Relaxed structures from a DFT study of an O vacancy near the interface of SiO2 on the polar faces of Al0.25Ga0.75N

They can include metastable forms and reference structures, such as a clean host or a free molecule. Learned potentials proposed many of the starting structures, and made any amorphous part.

A periodic cell (Al40Ga118H12N150O145Si66, charge -2), relaxed in HSE06:
531
Lattice="11.0371 11.4701 0 -11.9201 11.4701 0 0.8757 -0.6175 24.9292" pbc="T T T"
N -9.171 8.847 0.45
N 2.304 8.837 0.461
N -3.407 18.657 0.458
N -3.002 7.181 0.55
N -6.852 11.074 0.613
N 4.634 11.069 0.578
N -2.073 4.163 0.696
N 3.304 5.723 0.717
N 0.159 6.445 0.719
N -6.064 7.946 0.718
N 5.436 7.943 0.674
N -2.5 15.63 0.677
N -5.667 16.371 0.727
N 2.862 17.187 0.732
N -0.265 17.917 0.713
N 7.798 10.334 0.832
N 5.799 16.366 0.763
N -1.148 21.045 0.834
N -1.095 1.142 0.925
N 1.044 3.402 0.852
N -0.723 9.563 0.864
N -3.689 10.336 0.885
N -10.027 11.897 0.87
N 1.447 11.885 0.891
N -1.537 12.604 0.938
N -4.681 13.382 0.869
N 6.792 13.383 0.866
N -7.769 14.173 0.95
N 0.607 14.864 0.858
N 3.702 14.164 0.958
Ga -7.386 9.312 1.242
Ga 4.108 9.307 1.213
Ga -3.874 16.887 1.23
Ga -1.608 19.193 1.224
Ga -3.449 5.4 1.287
Ga 1.925 7.033 1.273
Ga -1.181 7.713 1.26
Ga -4.264 8.526 1.348
Ga 7.238 8.52 1.287
Al -10.411 10.075 1.282
Al 1.057 10.066 1.297
Ga 6.361 11.562 1.342
Ga -8.167 12.332 1.329
Ga 3.317 12.318 1.32
Ga -0.75 16.171 1.345
Ga 1.493 18.511 1.277
Ga -2.456 2.397 1.412
Ga 2.801 3.98 1.423
Ga -0.319 4.7 1.353
Al 5.034 6.183 1.362
Al 9.503 10.864 1.427
Ga -5.121 11.57 1.373
Ga -2.893 13.87 1.412
Ga 2.36 15.443 1.44
Al 4.584 17.647 1.397
Al 0.602 1.664 1.461
Al -1.981 10.86 1.463
Al 0.161 13.128 1.473
Ga 5.475 14.641 1.514
Ga -5.995 14.653 1.492
N 1.991 7.024 3.246
N -1.187 7.728 3.229
N 7.191 8.493 3.229
N -7.351 9.238 3.233
N 4.132 9.238 3.205
N -10.349 9.993 3.194
N 1.121 9.989 3.204
N -3.854 16.93 3.215
N -1.616 19.202 3.197
N 0.649 1.657 3.318
N 2.831 4.01 3.35
N -0.291 4.702 3.291
N -3.426 5.453 3.263
N 5.032 6.229 3.257
N -4.302 8.493 3.283
N -2.011 10.802 3.328
N 9.475 10.807 3.293
N -5.125 11.57 3.313
N 6.357 11.571 3.285
N -8.171 12.337 3.289
N 3.308 12.333 3.287
N 0.207 13.122 3.329
N -2.92 13.884 3.349
N 8.555 13.886 3.347
N -0.724 16.168 3.284
N 4.586 17.695 3.292
N 1.557 18.493 3.257
N -5.984 14.685 3.397
N 5.49 14.682 3.418
N 2.391 15.474 3.368
Al 5.456 8.002 3.847
Ga -1.132 1.135 3.929
Ga 1.054 3.451 3.945
Ga -2.064 4.214 3.943
Al 3.285 5.765 3.894
Ga 0.189 6.492 3.885
Ga -2.944 7.227 3.915
Al -6.036 7.995 3.885
Al -9.073 8.769 3.891
Al 2.411 8.769 3.878
Ga -0.67 9.507 3.881
Ga -3.796 10.285 3.933
Ga 7.689 10.287 3.893
Ga -6.883 11.031 3.927
Ga 4.603 11.031 3.917
Ga -9.949 11.81 3.876
Ga 1.534 11.802 3.884
Ga -1.57 12.603 3.94
Ga -7.772 14.142 3.939
Ga -2.502 15.691 3.922
Al 5.899 16.448 3.942
Al -5.568 16.457 3.896
Al 2.843 17.226 3.921
Ga -0.251 17.961 3.873
Ga -3.376 18.702 3.875
Ga -1.112 20.983 3.855
Ga -4.685 13.356 3.97
Ga 6.795 13.351 3.972
Ga 3.707 14.13 3.96
Ga 0.614 14.913 3.956
N 5.466 8.042 5.747
N 3.264 5.778 5.784
N 0.226 6.471 5.847
N -6.032 8.031 5.787
N 2.445 8.755 5.789
N -0.665 9.519 5.82
N 7.672 10.329 5.83
N -9.947 11.824 5.812
N 1.533 11.813 5.82
N -5.547 16.448 5.779
N 5.915 16.443 5.831
N 2.826 17.233 5.817
N -0.213 17.929 5.839
N -3.347 18.724 5.817
N 1.996 20.219 5.81
N -1.106 20.996 5.794
N -1.124 1.133 5.853
N 1.03 3.467 5.867
N -2.003 4.224 5.88
N -2.922 7.252 5.859
N -3.821 10.316 5.88
N -6.846 11.017 5.882
N 4.644 11.024 5.869
N -1.563 12.59 5.866
N -4.692 13.318 5.897
N 6.791 13.321 5.896
N -7.767 14.136 5.868
N 3.713 14.127 5.891
N 0.592 14.918 5.881
N -2.438 15.692 5.862
Ga 2.822 3.984 6.437
Al 1.971 7.01 6.425
Al 4.186 9.267 6.43
Ga 9.469 10.799 6.441
Al 1.524 18.462 6.426
Ga -1.571 19.227 6.448
Ga 0.652 1.644 6.462
Al -0.26 4.721 6.456
Ga -3.367 5.468 6.534
Ga -6.431 6.25 6.516
Ga 5.053 6.252 6.451
Ga -1.138 7.751 6.476
Ga -4.271 8.512 6.508
Ga 7.238 8.535 6.464
Al -7.301 9.262 6.455
Ga 1.103 10.034 6.471
Ga -2.008 10.787 6.456
Al -5.119 11.566 6.485
Al 6.38 11.565 6.476
Ga -8.184 12.328 6.465
Ga 3.294 12.315 6.485
Ga 0.217 13.092 6.482
Ga -2.899 13.876 6.455
Ga 8.573 13.875 6.482
Ga -5.983 14.673 6.474
Ga 5.499 14.651 6.517
Ga 2.38 15.432 6.466
Al -0.696 16.175 6.452
Ga -3.802 16.948 6.498
Ga 0.647 21.517 6.456
N -0.255 4.711 8.33
N 1.984 7.007 8.321
N 4.246 9.241 8.319
N 6.407 11.583 8.35
N -0.686 16.146 8.33
N 1.539 18.443 8.325
N 0.711 1.617 8.388
N 2.87 3.955 8.357
N 5.117 6.231 8.406
N -1.16 7.775 8.412
N 7.24 8.515 8.401
N -7.253 9.238 8.361
N -10.364 10.114 8.413
N 1.121 10.09 8.423
N -1.996 10.772 8.382
N 9.497 10.796 8.355
N -5.116 11.584 8.373
N -8.193 12.376 8.406
N 3.272 12.359 8.422
N 0.258 13.044 8.418
N -2.896 13.859 8.368
N 8.574 13.865 8.393
N -6.003 14.708 8.42
N 2.419 15.393 8.395
N -3.836 16.92 8.443
N -1.575 19.252 8.382
N -3.408 5.446 8.477
N -6.371 6.247 8.5
N -4.305 8.486 8.463
N 5.478 14.682 8.468
Al -7.758 14.172 8.915
Ga -0.272 17.943 8.941
Ga 1.988 20.246 8.91
Ga 1.088 3.443 8.995
Ga -2.013 4.175 9.028
Ga 3.331 5.728 9.008
Ga 0.186 6.497 8.967
Al 5.529 7.989 9.014
Ga 2.469 8.797 8.971
Ga -3.776 10.286 8.997
Ga -6.878 11.053 9.019
Ga 4.657 11.062 8.997
Al -9.911 11.873 9.009
Ga -1.563 12.574 8.974
Ga 9.931 12.583 8.987
Ga -4.67 13.388 9.009
Al 3.723 14.139 8.952
Ga 0.639 14.86 9.034
Ga -2.457 15.643 9.002
Ga 2.883 17.159 9.034
Ga -2.922 7.239 9.112
Ga -0.649 9.541 9.088
Ga 7.741 10.321 9.068
Al 1.565 11.824 9.075
Ga 6.82 13.338 9.095
Al -5.557 16.436 9.112
Ga -3.338 18.722 9.066
Ga -1.125 21.038 9.079
Al -6.013 8.009 9.162
Al 5.919 16.411 9.157
N -7.786 14.216 10.746
N 3.692 14.176 10.788
N -1.062 1.173 10.851
N 1.077 3.419 10.915
N -1.99 4.131 10.933
N 0.245 6.549 10.892
N 5.536 7.981 10.879
N 2.516 8.755 10.921
N -3.747 10.294 10.91
N 4.645 11.049 10.91
N -9.866 11.893 10.949
N -1.576 12.59 10.873
N -2.435 15.573 10.905
N -0.216 17.952 10.866
N 1.975 20.182 10.853
N 3.273 5.776 10.971
N -2.913 7.235 11.043
N -0.62 9.577 11.046
N 7.843 10.311 10.965
N -6.907 11.034 10.992
N 1.585 11.837 11.015
N -4.629 13.391 10.955
N 0.602 14.781 10.972
N 2.812 17.202 11.007
N -3.273 18.687 10.996
N -1.05 21.059 11.038
N -6.092 8.074 11.148
N 6.873 13.322 11.053
N -5.561 16.405 11.079
N 5.899 16.382 11.116
Al 1.974 7.033 11.23
Al 1.496 18.44 11.167
Ga -10.297 10.083 11.406
Ga 3.423 12.404 11.442
Al 0.646 1.661 11.467
Ga -0.224 4.722 11.529
Al 4.274 9.278 11.472
Ga -1.998 10.825 11.519
Ga -5.09 11.586 11.49
Ga -8.068 12.495 11.492
Al -2.859 13.844 11.53
Al 8.657 13.832 11.534
Ga -6.061 14.565 11.547
Ga -0.674 16.14 11.512
Ga 2.82 3.959 11.606
Ga 7.334 8.526 11.568
Al 0.163 13.009 11.553
Ga 5.435 14.497 11.589
Ga 2.363 15.353 11.634
Ga -3.711 16.882 11.621
Ga -3.287 5.399 11.666
Ga -1.107 7.762 11.749
Ga -4.217 8.539 11.677
Al -7.478 9.348 11.685
Ga 1.194 10.021 11.706
Ga -1.515 19.238 11.707
Ga 5.039 6.28 11.757
Ga 4.567 17.678 11.823
Ga 9.542 10.914 11.852
Ga 6.456 11.486 11.859
O -6.869 13.444 13.002
O 4.651 13.38 13.047
H 2.88 3.863 13.128
O 4.643 9.349 13.137
O 0.506 1.439 13.162
O -8.567 9.677 13.162
O -0.187 12.509 13.185
O -2.619 13.614 13.227
O 8.896 13.561 13.221
H 2.411 15.324 13.158
H -1.352 19.313 13.237
O -0.165 5.204 13.27
H -1.052 7.857 13.274
O -4.984 11.403 13.263
O -0.555 16.538 13.27
O -3.246 16.686 13.349
O -2.857 5.21 13.405
O 7.228 8.751 13.382
O -3.941 8.936 13.448
O 1.518 9.477 13.413
O 4.835 6.192 13.587
Si -0.98 1.07 13.728
Si 6.092 9.862 13.673
O -2.37 11.058 13.66
O 4.479 17.545 13.662
Si -1.617 12.574 13.924
Si -3.947 10.439 13.996
Si -1.463 5.222 14.208
Si -1.871 16.65 14.171
Si -6.763 13.729 14.615
Si 4.638 13.731 14.643
Si -8.39 9.251 14.748
Si 2.378 9.259 14.745
O 3.159 7.837 14.802
O -5.566 14.843 14.759
O 5.793 14.885 14.802
O 2.786 19.129 14.816
Si 4.02 6.478 14.949
O 3.283 10.586 15.025
Si 3.657 17.783 15.027
O -6.982 9.919 15.106
O -8.211 14.226 15.12
O 3.142 14.164 15.071
O -1.335 3.969 15.214
O 2.93 5.275 15.208
O -1.521 6.529 15.214
O -1.844 15.433 15.235
O -1.854 17.962 15.154
O -0.796 1.361 15.342
O 5.907 10.125 15.27
O 2.496 16.666 15.271
O -4.464 10.566 15.533
O -6.383 12.455 15.522
O -1.346 12.9 15.484
O 4.993 12.499 15.614
O 1.131 3.229 15.661
O 0.621 14.711 15.747
Si 2.644 3.786 15.776
O -9.584 9.616 15.799
Si 4.627 10.938 15.834
Si 2.162 15.189 15.832
Si -0.428 2.849 15.913
O -3.837 5.53 15.943
Si -6.016 10.933 15.892
O -4.215 16.999 15.865
O 1.417 9.179 16.036
Si -0.939 14.388 16.03
Si -4.862 15.503 16.065
Si 6.59 15.481 16.084
Si -3.024 18.079 16.24
Si -2.659 6.618 16.334
O 4.97 6.585 16.318
O -6.478 6.451 16.413
O 8.58 8.2 16.431
O -1.048 21.097 16.527
O -3.076 8.184 16.619
O 7.649 14.415 16.653
O -3.882 14.424 16.776
O -0.897 9.687 16.926
O -6.07 15.731 17.121
Si 0.472 20.886 17.091
Si 9.409 9.36 17.203
O 5.45 15.618 17.234
O 2.921 3.817 17.353
Si 0.621 9.312 17.383
O 4.356 10.563 17.37
O -6.36 10.656 17.435
O 8.46 10.662 17.424
O 2.515 15.183 17.393
O -0.903 2.881 17.488
Si -2.353 9.328 17.524
Si 5.502 5.759 17.628
O -1.395 14.472 17.594
Si 5.095 17.109 17.744
O -2.529 17.607 17.712
O -2.096 6.136 17.778
O -3.245 10.648 17.842
O 0.596 19.428 17.848
Si -2.455 2.853 17.979
Si -2.944 14.389 18.106
O 0.706 7.91 18.219
O -10.179 10.559 18.201
O 1.232 10.497 18.338
O 6.841 6.258 18.46
O -4.619 6.144 18.589
Si 3.053 4.6 18.729
O 4.317 5.618 18.717
O 8.289 12.945 18.747
O -2.09 20.398 18.716
Si 7.856 11.405 18.756
Si 2.585 16.016 18.753
O 3.889 16.98 18.806
Si 4.707 10.982 18.88
O 6.277 11.279 18.905
O 1.303 17.002 18.878
Si -3.574 17.224 18.886
O -2.899 4.041 19.011
O 1.74 5.506 18.999
Si -3.088 5.653 18.959
O -1.981 8.812 19.018
Si -6.606 11.08 18.963
O -7.587 12.37 19.029
O -3.105 13.029 18.95
O -3.426 15.614 19.068
Si -3.62 11.521 19.169
O 3.917 12.363 19.212
Si 0.882 18.534 19.193
Si 1.26 6.985 19.425
O -5.179 11.567 19.499
Si -10.37 11.075 19.738
O 3.277 3.408 19.79
O 4.315 9.721 19.837
O -7.158 9.776 19.772
Si 1.077 11.015 19.868
O 2.705 14.847 19.853
O 2.131 19.232 19.946
O 2.015 1.129 20.023
O 2.537 7.726 20.085
Si 9.826 9.836 20.06
O 8.472 10.692 20.08
O 11.034 10.902 20.126
O 1.521 12.553 20.114
Si -8.433 13.307 20.058
Si 2.981 13.289 20.165
O -3.077 17.949 20.238
O -0.403 18.386 20.196
Si -1.722 9.76 20.311
O -0.454 10.752 20.277
O -2.601 6.309 20.354
O 0.061 6.732 20.496
O -2.954 10.786 20.456
Si -8.316 9.078 20.671
Si 3.164 9.052 20.758
O -9.518 10.157 20.761
O 1.99 10.153 20.881
Si -1.798 18.604 20.981
Si -1.377 7.012 21.147
O -1.992 20.196 21.212
O -1.551 8.605 21.406
O -7.591 13.326 21.438
O 3.793 13.382 21.561
O -6.184 11.193 22.14
O 5.352 11.258 22.072
O -7.893 8.63 22.18
O 3.607 8.652 22.275
O -1.848 17.958 22.499
Si -6.692 12.641 22.573
Si 4.767 12.646 22.599
O -1.442 6.409 22.671
O 5.353 4.2 23.226
O -5.37 8.646 23.189
O 6.143 8.653 23.154
O 4.922 15.712 23.222
O 0.004 4.268 23.296
O 2.762 4.722 23.349
O 1.536 7.315 23.29
O -5.48 13.424 23.316
O -0.451 15.789 23.276
O 1.103 18.802 23.276
O -1.274 1.92 23.395
O -2.71 4.082 23.406
O 7.407 6.271 23.382
O -1.68 13.397 23.374
O 5.95 13.437 23.378
O -3.132 15.565 23.377
O 2.32 16.182 23.356
O 1.551 0.879 23.507
O -4.112 6.255 23.451
O 4.693 6.618 23.543
Ga 6.023 10.396 23.504
O 1.115 12.338 23.524
Si 2.271 19.854 23.543
O -2.795 8.328 23.649
O 8.734 8.347 23.556
Si 2.682 8.375 23.591
O -1.159 10.343 23.638
Ga -5.47 10.384 23.564
O 10.346 10.354 23.614
O -3.725 10.906 23.613
O 7.771 10.917 23.561
O 4.209 18.109 23.575
Si -2.957 18.234 23.648
Ga 1.187 5.567 23.694
O -9.412 9.887 23.671
O 1.987 9.855 23.723
O -7.808 12.204 23.738
Ga -4.898 15.19 23.706
Ga 6.566 15.2 23.743
Ga 0.762 17.054 23.691
Si -1.273 3.463 23.811
Si 4.213 5.09 23.848
Si -2.567 6.745 23.765
Si 6.16 7.252 23.83
O 3.694 12.086 23.756
Si -1.697 14.94 23.791
Ga -0.191 0.597 23.878
Si -5.351 7.251 23.877
Ga -0.633 12.054 23.89
Si 3.766 16.562 23.863
Si -2.623 9.859 24.049
Si 8.874 9.869 23.995
Si -9.187 11.439 24.045
Si 2.276 11.404 24.068
H -0.323 20.523 24.744
H 1.942 2.768 24.758
H 0.099 9.041 24.774
H -3.836 12.722 24.775
H 7.637 12.742 24.772
H 1.514 14.224 24.765
H -6.816 13.582 24.866
H 4.685 13.583 24.875
